Q: What does a mean-field microkinetic model on rev-vdW-DF2 (worse than guessing on published processes) give for the ZrF₄-then-Si₃H₈ thermal ALD process for ZrSi₂ on Si-terminated ZrSi₂(021) (axes c < a < b) (doses: 10 Pa for 2 s then 100 Pa for 10 s, with 5 s purges) (remark: this model missed its lab check; some by-products' volatility is assumed; rests on which adsorbates are assumed to crowd each other)?
A: The minimum ALD-window substrate temperature (50–400 °C scanned) is 325 °C and the highest temperature of the ALD window, scanned from 50 to 400 °C is 400 °C.